First-principles data

beta-trisilicon tetranitride, O-for-N substitution, N position 2c on the triad axis, defect with net charge +1
functional: HSE06 hybrid DFT
on-site force constant of O (softest direction): 10.4 eV/Å²
on-site force constant of O (intermediate direction): 22.3 eV/Å²
on-site force constant of O (stiffest direction): 22.3 eV/Å²

aqueous cleavage of the B-O bond of [B(OH)F2-OSiH3]⁻ (a cluster model of borosilicate glass) by HF with H3O⁺, 3 further explicit waters, etchant at 1 mol/L, its parts already together, dissociative path
functional: ωB97M-V/C-PCM//B3LYP-D4
remark: this method missed its lab check; no saddle was found, so a constrained structure stands in for it
Gibbs energy of the second transition state relative to the separated reactants (B-F forms and H transfer, 25 °C): 19.0 kJ/mol